Calculated properties

[LDA] wurtzite Al0.75Sc0.25N with compensating vacancies on 2.08% of the cation sites and compensating vacancies on 2.08% of the N sites, stress-free, one quasi-random Al35Sc12N47 cell: lattice constant a = 3.217 Å, lattice constant c = 4.902 Å
[ωB97M-V//PBE0-D3(BJ)] gas-phase reaction SeMe(OMe) → SeMe + OMe (remark: not checked against measurements): bond dissociation enthalpy at 298 K = 213.0 kJ/mol, Gibbs energy of reaction at 298 K and 1 bar = 168 kJ/mol, Gibbs energy of reaction at 500 K and 1 bar = 137 kJ/mol, Gibbs energy of reaction at 700 K and 1 bar = 106 kJ/mol
[HSE06 ΔSCF] Si4O5N2 on Si(001), Si atom (bonded to 1 H at 1.62 Å, 2 O at 1.70 Å and 2 Si at 2.36 to 2.42 Å; bonded to the added H; 0.6 Å into the Si from the interface) at interstitial H (charge -1; 1.4 Å into the Si from the interface) in a stack (remark: atoms' shifts narrowly missed their lab check; one small model of the interface; the frozen core made Si's shifts 12% too large in test molecules): core-level Si 2p binding-energy shift (relative to the mean line inside the Si without the defect) = 0.78 eV
[RPBE] 6-atom Ni nucleus on an Ag(111) substrate, lowest-energy structure found, unreacted with the surface (remark: the same calculation in r2SCAN+rVV10 missed its lab check): binding energy per atom against isolated adatoms (positive if bound) = 0.87 eV, energy to detach one atom as an isolated adatom = 1.01 eV, energy per atom relative to the bulk metal = 1.22 eV, binding energy per atom against free atoms (positive if bound) = 2.92 eV, energy to split into adsorbed clusters of 4 and 2 atoms = 1.53 eV, energy to split into adsorbed clusters of 3 and 3 atoms = 1.41 eV
[DD-RSH-CAM] m-zirconia, Rh substitutional on Zr (remark: less sure for a partly filled d or f shell; the carriers may be the host's own; a charge may not be stable): transition level above valence band (+3/+1) = 1.37 eV, transition level below conduction band (+3/+1) = 4.92 eV
[r2SCAN+rVV10] bare Ru(0001), reaction HfCl4 → HfCl3* + Cl* at a full inhibitor layer of diethyl sulfide (bound by Et2S → C2H5S* + C2H5*; 2.5 per nm²), 1.57 nm² cell (remark: the inhibitors move aside, over an unknown barrier): Bader charge of the reacting Hf atom at the transition state = 2.12 e, Bader charge of the reacting Cl atom at the transition state = -0.58 e
[rev-vdW-DF2] Al(CH3CH(CH2)CH3)F adsorbed on Al/Co-terminated CoAl(110): shortest bond from adsorbate Al to surface Co = 2.43 Å, shortest bond from adsorbate Al to surface Al = 2.70 Å, shortest bond from adsorbate F to surface Al = 1.98 Å, Al-C bond length within the adsorbate = 1.97 Å, longest C-C bond length within the adsorbate = 1.54 Å, Al-F bond length within the adsorbate = 1.81 Å
[rev-vdW-DF2] surface reaction cyclo[CCHCHCHCH](a) → CHCHCHCHC(a) on the W(110) facet (remark: not checked against measurements): reaction energy (each species adsorbed separately) = -1.03 eV
[HSE06] polar orthorhombic (Pca21) Hf0.5Zr0.5O2 with Ce on 3.12% of the cation sites, mechanically free, single Zr16Hf15CeO64 SQS, monodomain, long axis as 1, polarization as 3, sign of P taken from the fluorite reference (remark: not checked against measurements): elastic constant C44 = 93 GPa, elastic constant C55 = 85 GPa, elastic constant C66 = 125 GPa
[RPBE//rev-vdW-DF2] the reaction CH3Br* → CH3* + Br* on Si-terminated hexagonal MoSi2(10-11): activation barrier from the adsorbed reactant = 0.98 eV, energy of the transition state relative to the gas-phase reactant = 1.08 eV
[ωB97X-D3(BJ)] gaseous CoCp(CO)(NH3)⁺, doublet, cation of: ammine(carbonyl)(cyclopentadienyl)cobalt: Hirshfeld charge on the Co atom = 0.19 e, Hirshfeld charge on the cyclopentadienyl ligand = 0.30 e, Hirshfeld charge on the carbonyl ligand = 0.15 e, Hirshfeld charge on the ammine ligand = 0.36 e, Hirshfeld spin population on the Co atom = 0.97, Hirshfeld spin population on the cyclopentadienyl ligand = 0.02
[r2SCAN] cobalt disilicide (space group Fm-3m), cubic fluorite, compressed along [110] with the remaining strain components free to relax: volume change (at 0.8% compressive strain) = -0.3 %, volume change (at 2% compressive strain) = -0.6 %, volume change (at 4% compressive strain) = -1.0 %
[PBEsol] V/N co-substituted polar orthorhombic Hf0.5Zr0.5O2, V at 6.25% of the cation sublattice and N at 3.12% of the anion sublattice, zero stress, one Hf15Zr15V2O62N2 special quasirandom structure (SQS) (remark: not checked against measurements): mean optical permittivity = 5.57
[RPBE on rescaled r2SCAN geometries] trinickel silicide (space group Pm-3m), V_Ni–N complex, N coordinated by 5 Ni (remark: not checked against measurements): binding energy of interstitial N to the vacancy (positive if they attract, without zero-point energy) = 0.82 eV, binding energy of interstitial N to the vacancy (positive if they attract, with zero-point energy from r2SCAN) = 0.83 eV
[optB88-vdW//rev-vdW-DF2] Mo(OH)/β-Mo2N(001) (mixed Mo/N termination) (remark: the same calculation in rev-vdW-DF2 missed its lab check): formation energy (against Mo(s), H2O(g) and H2(g)) = 0.20 eV
[HSE06] polar orthorhombic (Pca21) ZrO2 with Sc on 12.5% of the cation sites and F on 6.25% of the anion sites, stress-free, one quasi-random Zr28Sc4O60F4 cell (remark: not checked against measurements): computed band gap (counting any defect levels) = 5.6 eV